Computed values

Compound & Symmetry & System & Functional & Remark & Result \\
\hline
tetragonal ZrTi2AgIn2 & #139 & - & GGA-PBEsol & - & lowest ω_opt(Γ) (< 0 if imaginary) 74.99 1/cm \\
monoclinic ordered Ba1.5Sr0.5SiS4 & #5 & - & HSE & - & lowest ω_opt(Γ) (< 0 if imaginary) 46.59 1/cm \\
CaBi2 & P21/m & on the lattice of CaSb2 & MACE-MPA-0 (machine-learned potential) & - & lowest ω_opt(Γ) (< 0 if imaginary) 33.21 1/cm \\
hexagonal nitrogen & #194 & at 1 GPa & MACE-MPA-0+D3(BJ) (machine-learned potential) & - & lowest ω_opt(Γ) (< 0 if imaginary) -50.03 1/cm \\
orthorhombic Nb4Mo3Pt & #47 & +4.5% biaxial strain in the (001) plane & GGA-PBEsol & - & lowest ω_opt(Γ) (< 0 if imaginary) 72.07 1/cm \\
Ni3Al & Fm-3m & - & r²SCAN & - & lowest ω_opt(Γ) (< 0 if imaginary) 193.3 1/cm \\
ZrInSn2 & P4/mmm & - & PET-OMAD-S (machine-learned potential) & - & lowest ω_opt(Γ) (< 0 if imaginary) 74.17 1/cm \\
rhombohedral ordered In0.5Al0.5P0.75As0.25 & #160 & +1% uniaxial strain along [0001] & r²SCAN & - & lowest ω_opt(Γ) (< 0 if imaginary) 44.86 1/cm; mean clamped-ion dielectric constant 8.756; orientationally averaged refractive index in the long-wavelength limit 2.959 \\
monoclinic silver carbonate & - & +1.5% shear strain between [001] and [010] & PET-OMat-S+D3(BJ) (machine-learned potential) & - & lowest ω_opt(Γ) (< 0 if imaginary) 13.88 1/cm \\
tetragonal FePt2In & #123 & - & PET-OMat-S (machine-learned potential) & not the ground state & lowest ω_opt(Γ) (< 0 if imaginary) 72.24 1/cm \\
tetragonal Hf3Cu2Zn & #123 & - & PET-OMat-S (machine-learned potential) & - & lowest ω_opt(Γ) (< 0 if imaginary) 64.79 1/cm \\
tetragonal ordered BeSn0.5Ge0.5P2 & #82 & - & r²SCAN & - & lowest ω_opt(Γ) (< 0 if imaginary) 121.8 1/cm \\
CoNi2 & I4/mmm & +0.5% biaxial strain in the (001) plane & EAM (force field) & - & lowest ω_opt(Γ) (< 0 if imaginary) 149.6 1/cm \\
hexagonal Ba3B2Hf3O12 & #189 & - & GGA-PBEsol & - & lowest ω_opt(Γ) (< 0 if imaginary) 55.42 1/cm; mean clamped-ion dielectric constant 3.964; orientationally averaged refractive index in the long-wavelength limit 1.991; Δn (ne − no) 0.050 \\
Ti2MoNi & P4/mmm & - & GGA-PBEsol & - & lowest ω_opt(Γ) (< 0 if imaginary) 113.9 1/cm; ρph(300 K) in the ab plane 26.88 uOhm cm; ρph(300 K) along c 36.11 uOhm cm; λep 0.562; mean free path le of conduction electrons at 300 K 3.668 nm \\
cubic AlPdNiIn & #216 & - & SOGGA11 & - & lowest ω_opt(Γ) (< 0 if imaginary) 107.1 1/cm \\
tetragonal CoPt7 & #139 & - & MACE-MPA-0 (machine-learned potential) & - & lowest ω_opt(Γ) (< 0 if imaginary) 76.35 1/cm \\
orthorhombic YGeNO2 & #74 & - & MACE-MPA-0 (machine-learned potential) & - & lowest ω_opt(Γ) (< 0 if imaginary) -62.58 1/cm \\
rhombohedral In5NAs3Sb & #160 & at 0.5 GPa & GGA-PBEsol & - & lowest ω_opt(Γ) (< 0 if imaginary) 25.66 1/cm \\
SnO2 & Pmn21 & - & GGA-PBEsol & - & lowest ω_opt(Γ) (< 0 if imaginary) -25.69 1/cm \\
orthorhombic ZrTaGa & #74 & - & PET-OMAD-S (machine-learned potential) & - & lowest ω_opt(Γ) (< 0 if imaginary) 85.21 1/cm \\
rhombohedral Sc4In3N7 & #160 & -1.5% uniaxial strain along [0001] & r²SCAN & - & lowest ω_opt(Γ) (< 0 if imaginary) 69.91 1/cm; mean clamped-ion dielectric constant 8.516; orientationally averaged refractive index in the long-wavelength limit 2.918 \\
orthorhombic ordered MgS0.2Se0.8 & #71 & - & GGA-PBEsol & - & lowest ω_opt(Γ) (< 0 if imaginary) 88.72 1/cm; mean clamped-ion dielectric constant 6.449; orientationally averaged refractive index in the long-wavelength limit 2.540 \\
orthorhombic YPd & #63 & on the lattice of YNi & r²SCAN & - & lowest ω_opt(Γ) (< 0 if imaginary) 93.43 1/cm \\
A15 V3Ir & - & -1.5% uniaxial strain along [001] & SevenNet-0 (machine-learned potential) & - & lowest ω_opt(Γ) (< 0 if imaginary) 91.41 1/cm \\
InGaAsBi & P3m1 & on the lattice of InGaPBi & AM05 & - & lowest ω_opt(Γ) (< 0 if imaginary) 29.58 1/cm \\
SnGe5Si2 & R3m & - & PET-MAD-S 1.6 (machine-learned potential) & - & lowest ω_opt(Γ) (< 0 if imaginary) 47.89 1/cm \\
tetragonal MoPt2Au & #123 & - & HSE12s & - & lowest ω_opt(Γ) (< 0 if imaginary) 67.68 1/cm \\
MgBi4O8 & P-1 & - & PET-OMAD-S+D3(BJ) (machine-learned potential) & - & lowest ω_opt(Γ) (< 0 if imaginary) 51.90 1/cm \\
YSI & R-3m & - & r2SCAN+D3(BJ) & - & lowest ω_opt(Γ) (< 0 if imaginary) 51.66 1/cm; κl,avg (300 K) 1.913 W/(m·K); κL (⊥ c, 300 K) 2.555 W/(m·K); lattice thermal conductivity κL along c at 300 K 0.629 W/(m·K); direction-averaged lattice contribution to the thermal conductivity at 300 K with every element isotopically pure 1.917 W/(m·K) \\
V2Pt3Zn & P4/mmm & +0.75% uniaxial strain along [001] & GGA-PBEsol & - & lowest ω_opt(Γ) (< 0 if imaginary) 65.21 1/cm \\
rhombohedral ordered ZnS0.4Se0.2Te0.4 & #160 & +0.5% uniaxial strain along [1-100] & MACE-MPA-0+D3(BJ) (machine-learned potential) & - & lowest ω_opt(Γ) (< 0 if imaginary) 26.49 1/cm \\